Simulation summary

PbK2Cl6 (P-3m1); HSE; formation energy: -1.34 eV per atom
beta-cristobalite-type GeO2 (I-42d), under uniaxial strain of -1.2% in the [001] direction; HSE06+BSE; binding energy of the lowest direct exciton: 1.158 eV; energy of the lowest bright exciton: 4.872 eV; refractive index at 589 nm with excitons: 1.702; vs measured: unstrained GeO2 (quartz, P3121): refractive index = 1.735
NbTaVC3 (P4mm); r²SCAN+rVV10; calculated band gap: 0.00 eV
AlGaCuRu (F-43m); r²SCAN; formation energy: -0.30 eV per atom
NbYS4 (P2/c); GGA-PBEsol; lowest optical phonon at the zone centre (negative if imaginary): 70.09 cm⁻¹
GaIn3Se2S2 (Cm); HSE06+D3(BJ); lowest optical phonon at the zone centre (negative if imaginary): 49.86 cm⁻¹
Cu2BaSiSe2Te2 (C2); r²SCAN+D3(BJ)-ATM; formation energy: -0.71 eV per atom
LaMg2Zn2 (I4/mmm); PET-MAD-S 1.6 (machine-learned potential); lowest optical phonon at the zone centre (negative if imaginary): 96.46 cm⁻¹